First-principles data

- Ba-substituted perovskite SrTiO3 (1 Ba on Sr sites per 4 formula units), (110) film at 0% biaxial strain, space group Pm, pseudocubic axes a ≤ b, single domain at 0 K and fixed strain: DFT (LDA) (remark: the same calculation in r2SCAN+rVV10 missed its lab check; functionals disagree over twofold along one direction; for one orientation of the dopants; the cell is polar, so this may be a frozen ferroelectric's response; its symmetry isn't settled; omits the quantum motion that keeps real SrTiO3 non-polar) minimum principal static relative permittivity 247, median eigenvalue of the static permittivity tensor εs 468, static relative permittivity εr (maximum principal value) 540
- Cu2Al3 (P-3m1, No. 164): PBEsol + Boltzmann transport (remark: the same calculation in r2SCAN missed its lab check) electron-phonon resistivity at 673 K along [100] 16.7 μΩ·cm, ρph along the c axis at 673 K 20.7 μΩ·cm, average electrical resistivity over crystal directions at 673 K, phonon scattering only 17.8 μΩ·cm
- amorphous Ga-Zn-O with Ga:Zn = 1:1, O atom (of those within 4 Å) whose 1s level changes most at an O vacancy holding one H (charge +1): r²SCAN ΔSCF (remark: not checked against measurements; a learned potential made the glass; without the cell's charged background, about 0.2 eV higher per unit of positive charge; some sites include a lasting rearrangement of the glass) mean O 1s core-level binding-energy shift over 6 sites (relative to the O mean in the defect-free film) 0.34 eV, O 1s core-level binding energy shift relative to the O average in the defect-free film (minimum over 6 sites) 0.06 eV, O 1s core-level binding energy shift relative to the O average in the defect-free film (maximum over 6 sites) 0.80 eV
- process e⁻ + CF3CF=CH2 → CH2CFCF2⁻ + F (DEA, gas phase), parent molecule: 2,3,3,3-tetrafluoropropene: ωB97M-V//ωB97X-D3(BJ) (remark: not checked against measurements) thermodynamic threshold (T = 0 K) 3.82 eV
- C2H6 adsorbed on the hydroxylated monoclinic HfO2 (-111) surface (2.3 terminal OH/nm² and 2.3 bridging OH/nm²), non-dissociative adsorption, θ = 0.76 nm⁻²: r²SCAN+rVV10 E_def(surface) 0.02 eV, ΔE_def of the adsorbate 0.02 eV, interaction energy of the deformed adsorbate and surface -0.43 eV, nonlocal vdW term of the adsorption energy -0.22 eV
- Si(001)-(2×1) with all other surface sites capped by H, reaction Cl* + H* → HCl(g) (recombinative desorption) at the two atoms of one dimer (Si-Cl and Si-H), 2.36 nm² surface cell: RPBE//r²SCAN+rVV10 (remark: not checked against measurements) reaction energy including product desorption 2.50 eV
- Mo(110) (clean surface), tetrakis(dimethylamido)hafnium adsorbed on a full inhibitor layer of aniline (bound by aniline → C6H6N* + ½ H2; 2.6 per nm²), surface cell area 1.54 nm², p = 10 Pa: transition-state theory on r²SCAN+rVV10 (remark: not checked against measurements; with estimated vibrations) common logarithm of the fraction of sites occupied by the intact molecule at equilibrium at 250 °C, disregarding reactions -7.5
- Si-terminated IrSi(011) slab (axes b < a < c) carrying adsorbed H2O: detailed balance with unit sticking on rev-vdW-DF2 (remark: this method missed its lab check on binding energies) log10 of the rate constant for desorption in s⁻¹ at 200 °C 8.5, log10 of the rate constant for desorption in s⁻¹ at 300 °C 9.6, log10 of the rate constant for desorption in s⁻¹ at 400 °C 10.4
- bare MgO(100), C atom (bonded to 3 H and C; one of 2 alike) of intact adsorbed ZnEt2, coverage 0.71 per nm²: r²SCAN ΔSCF on r²SCAN+rVV10 geometries (remark: its lab check passed, but had no case like this) BE(C 1s) relative to E_vac of the surface prior to adsorption (single-line experimental calibration) 289.03 eV
- amorphous multicomponent oxide with In, Ga and Zn cations in a mole ratio of 1:1:2, O atom (bonded to 1 In and 3 Zn; 2.63 Å from the defect) at an O vacancy holding one H (charge +1; as H on metal; the missing O was bonded to 1 In and 2 Zn; nearest metals Zn at 1.8 Å, In at 2.0 Å, Zn at 2.8 Å, Zn at 2.9 Å and Zn at 3.0 Å): HSE06 on r²SCAN geometries (remark: such values missed their lab check; a learned potential made the glass; the sign means little, as η is near 1) NQCC C_Q for ¹⁷O 1.83 MHz
- aqueous [InCl4(H2O)2]⁻, distorted octahedral, singlet: ωB97M-V/SMD//B3LYP-D4 with no outer waters WBI_min(In–Cl) 0.58, In–Cl Wiberg bond index (highest value) 0.61, WBI(In–OH₂) 0.20
- amorphous multicomponent oxide with In, Ga and Zn cations in a mole ratio of 1:3:2, Zn atom (bonded to 4 O; 3.51 Å from the defect) at interstitial H (charge -1; as H on metal; nearest metals Ga at 1.5 Å, Zn at 2.5 Å, In at 2.5 Å, Ga at 3.0 Å and Zn at 3.4 Å): LAK on r²SCAN geometries (remark: such values missed their lab check; a learned potential made the glass; usually not the lowest form at this charge) ⁶⁷Zn quadrupolar coupling constant C_Q 24.4 MHz
- gas-phase dissociation AlCl2(NMe3)⁺ → AlCl2⁺ + NMe3: ωB97M-V//ωB97X-D3(BJ) (remark: not checked against measurements) energy change on dissociation at 0 K 3.44 eV
- gas-phase reaction Pd(dmp)2 → Pd(dmp) + dmp, dmp: 3-dimethylaminopropyl: ωB97M-V//PBE0-D3(BJ) (remark: not checked against measurements; unsure, as CCSD(T) disagrees) bond dissociation enthalpy (BDE) at 298 K 333.5 kJ/mol, free energy change ΔG for the reaction at 298 K, 1 bar 258 kJ/mol, free energy change ΔG for the reaction at 500 K, 1 bar 206 kJ/mol, free energy change ΔG for the reaction at 700 K, 1 bar 155 kJ/mol
- CuAl (C2/m, No. 12), substitutional Ru impurity at the Cu site, Cu sublattice 4i, first neighbor Al, first-neighbor distance 2.49 Å, cell choice β = 125°: PBEsol + defect scattering theory (remark: not checked against measurements) orientationally averaged specific residual resistivity (dilute limit) 12.2 μΩ cm per at.%
- gaseous SiCl3(OH)⁺, doublet, cation of: trichloro(hydroxy)silane: ωB97X-D3(BJ) maximum Hirshfeld spin population on a single Cl atom 0.49, spin population (Hirshfeld) of the hydroxido ligand 0.00
- O vacancy near the interface of amorphous Al2O3 on bixbyite In2O3(001), 0.0 Å into the bixbyite In2O3 from interface 1, at a site bonded to 1 Al + 2 In: HISS (remark: one site in one model; not converged with the cell's size; the same calculation in HSE06 missed its lab check) effective correlation energy U_eff at charge state +1 -0.75 eV
- the reaction COH* → OH* + C* on Al/Ir-terminated IrAl(110): harmonic transition-state theory on rev-vdW-DF2 (remark: this method missed its lab check on barriers) 200 °C forward rate constant, log10(k/s⁻¹) 2.6, 300 °C forward rate constant, log10(k/s⁻¹) 4.4, 400 °C forward rate constant, log10(k/s⁻¹) 5.6, log10 of the reverse rate constant in s⁻¹ at 300 °C, per site at unit coverages 7.7
- gas-phase reaction Ta(NEt)(NEtMe)3 → Ta(NEt)(NEtMe)2 + NEtMe: r²SCAN-D4//PBE0-D3(BJ) (remark: not checked against measurements) bond dissociation enthalpy (BDE) at 298 K 354.0 kJ/mol
- (3-aminopropyl)triethoxysilane adsorbed on bare Ru(0001), non-dissociative adsorption, θ = 0.63 nm⁻²: r²SCAN+rVV10 net Bader charge of the adsorbate 0.04 e, adsorbate-induced work-function shift, Δφ -1.96 eV
- gaseous FeH(CO)3⁻, triplet, anion of: tricarbonylhydridoiron: ωB97X-D3(BJ) (remark: a ground state's spin is unsure) Fe–H separation 1.653 Å, distance from central Fe to ligand C 1.817 Å, carbon–iron–carbon angle 99 °, C–Fe–H angle 119 °
- dissociative electron attachment to gas-phase CoF3 yielding CoF2⁻ + F: ωB97M-V//ωB97X-D3(BJ) (remark: not checked against measurements) thermodynamic threshold (T = 0 K) 0.96 eV
- the reaction CH3N(C)CH2CNCH2* → CH3N(C)CH2CNCH* + H* on Ni(111): r²SCAN+rVV10//rev-vdW-DF2 (remark: the same calculation in rev-vdW-DF2 missed its lab check) barrier height from the adsorbed reactant to the transition state 0.44 eV
- otherwise H-passivated 4H-SiC(0001), reaction C2H4(g) → C2H4* (addition to dangling bonds; one C atom bonds to the bare site) at a bare Si atom, H on an adjacent Si, 0.98 nm² surface cell: RPBE//r²SCAN+rVV10 (remark: not checked against measurements) precursor-state adsorption energy before reaction (negative = bound) 0.12 eV, reaction energy with the separated reactants as the zero of energy, to the product -0.20 eV
- gas-phase dissociative ionization e⁻ + RuMeCl → RuCl⁺ + CH3 + 2 e⁻: CCSD(T)//ωB97X-D3(BJ) (remark: not checked against measurements; a ground state's spin is unsure) thermodynamic threshold (T = 0 K) 10.46 eV
- gas-phase bond fission of SiH2Br2 yielding SiH2Br + Br: ωB97M-V//ωB97X-D3(BJ) (remark: not checked against measurements) bond dissociation energy at 0 K 3.91 eV
- gaseous SbH2Me, name: dihydrido(methyl)antimony: binary-encounter-Bethe (BEB) theory on Hartree-Fock orbitals with an ωB97M-V threshold (remark: not checked against measurements) total electron-impact ionization cross section at the peak 8.57 Å², electron ionization (EI) cross-section peak energy 60 eV
- the gas-phase dissociative electron attachment e⁻ + Ru(EtCp) → Ru⁻ + EtCp: CCSD(T)//ωB97X-D3(BJ) (remark: not checked against measurements; some of this molecule's thresholds have a large triples correction; an atom's spin-orbit lowering may be too small) thermodynamic threshold (T = 0 K) 2.40 eV
- pristine (0001) face of beta-Si3N4, band of the N-C stretch of CH3 bonded to N (mixed with the rock of CH3 bonded to C; the higher in wavenumber of 2 such; one mode per cell) at the reacting site after the step Hf(NEtMe)4 → Hf(NEtMe)3* + NEtMe*, cell area 1.5 nm²: r²SCAN+rVV10 (remark: the product may have lower forms) ⟨d⟩ of the stretching bonds 1.455 Å, Cartesian harmonic force constant k coupling the two atoms along their bond 20.1 eV/Å², weight of the assigned motion in the band 18 %
- surface-bound MoF4 on silicon-terminated Mo3Si(110): rev-vdW-DF2 (remark: this method missed its lab check; a bond is so stretched that an adsorbate may be little more than its pieces) E_ads (negative if bound) -3.41 eV, E_form (ref. Mo(s), HF(g), H2(g)) -3.04 eV
- orthorhombic tungsten hexafluoride: RPBE//rev-vdW-DF2 (remark: not checked against measurements; has imaginary modes) harmonic-phonon reaction enthalpy for formation from solid W and F2 gas (298 K, 1 bar) -2.619 eV/atom
- gaseous CuCl(OH2)⁻, doublet, in loosely held pieces, anion of: aquachlorocopper: ωB97X-D3(BJ) ZPVE 0.669 eV, lowest harmonic frequency 52 cm^-1, maximum harmonic wavenumber ν̃_max 3840 cm^-1